First-principles data

Q: What does HSE12s+SOC give for Pb4CdSTe4 (R3m) (+3.6% shear strain between [11-20] and [1-100])?
A: The computed smallest direct gap is 0.566 eV, the energy relative to the unstrained cell is -1.081 meV/atom and the shear stress is 0.191 GPa.

Task: estimate the WC result for Li2MgZrSe4 (P2/m).
Answer: computed smallest direct gap 0.509 eV

Q: What does HSE12s give for MgAl2O4 spinel (Fd-3m) (+0.8% uniaxial strain along [110])?
A: The computed smallest direct gap is 7.533 eV.

Q: What does vdW-DF2 give for Cs₄ClBr₃ (Pm-3m) (with the lattice vectors of Fr₄ClBr₃)?
A: The computed smallest direct gap is 3.737 eV.

Q: What does HISS give for Ga5P3Sb2 (R3m) (+0.8% uniaxial strain along [11-20])?
A: The computed smallest direct gap is 0.729 eV, the energy relative to the unstrained cell is 0.757 meV/atom and the uniaxial stress, positive in tension is 1.237 GPa.

Task: estimate the vdW-DF-cx result for ZnWO4 (C2/c).
Answer: computed smallest direct gap 3.234 eV

Q: What does HSE06 give for RbTaSCl4 (C2) (+2% biaxial strain in the (010) plane, other dimensions held)?
A: The computed smallest direct gap is 3.639 eV.

Task: estimate the r2SCAN+D3(BJ)-ATM result for Li₂RaGeSe₄ (I-42m).
Answer: computed smallest direct gap 1.851 eV

Task: estimate the r2SCAN-L result for BaAgAuF₆ (C2).
Answer: computed smallest direct gap 0.700 eV

Task: estimate the LDA result for Ag₂HgGeSSe₃ (Cm) (remark: doubtful: the gap is so narrow that the bands may be crossed or inverted).
Answer: computed smallest direct gap 0.034 eV

Q: What does HSE06 give for CuBO2 (I-42d)?
A: The computed smallest direct gap is 3.086 eV.

Q: What does HSE06 give for CsRb₂ReO₄ (I-4) (+0.8% (001) biaxial strain)?
A: The computed smallest direct gap is 3.387 eV, the energy relative to the unstrained cell is 0.395 meV/atom and the mean in-plane stress, positive in tension is 0.342 GPa.